Computed values

[HSE06] Al3B2P5O20 (I-4, no. 82): calculated least direct gap = 7.95 eV
[r2SCAN+rVV10] Cs2PdBr4 (cesium tetrabromopalladate(II)) (Cmce, no. 64): net moment = 0.00 μB/atom